DFT results

yttrium aluminum garnet (Al$_{5}$Y$_{3}$O$_{12}$), molybdenum substituting for yttrium | r²SCAN with HSE06 band edges | (3+/2+) charge transition level above the VBM 0.90 eV | (3+/2+) charge transition level below the CBM 5.35 eV | (2+/+) charge transition level above the VBM 2.20 eV | (2+/+) charge transition level below the CBM 4.05 eV | (+/0) charge transition level above the VBM 4.22 eV | (+/0) charge transition level below the CBM 2.04 eV
2H-GaP, gallium self-interstitial | DD-RSH-CAM (remark: further charges may be stable) | (2+/+) charge transition level above the VBM 0.00 eV | (2+/+) charge transition level below the CBM 2.29 eV | (+/0) charge transition level above the VBM 2.27 eV | (+/0) charge transition level below the CBM 0.02 eV
C$_{7}$H$_{14}$N$_{2}$O$_{4}$ (space group No. 2), hydrogen vacancy | HSE06 hybrid DFT | (+/0) charge transition level above the VBM 1.39 eV | (+/0) charge transition level below the CBM 4.60 eV | (0/−) charge transition level above the VBM 2.32 eV | (0/−) charge transition level below the CBM 3.67 eV
α-SrSiO$_{3}$ (space group No. 15), lithium substituting for strontium, site 8f at 0.09 0.24 0.5 | HSE06 hybrid DFT (remark: further charges may be stable) | (0/−) charge transition level above the VBM 0.90 eV | (0/−) charge transition level below the CBM 5.52 eV